First-principles data

1. Pr4Al3Si (space group Pmm2), (001) surface: BEEF-vdW, on RPBE's structures adsorption energy of H by BEEF-vdW -0.36 eV, adsorption energy of S by BEEF-vdW -3.09 eV, adsorption energy of H less that of S by BEEF-vdW 2.72 eV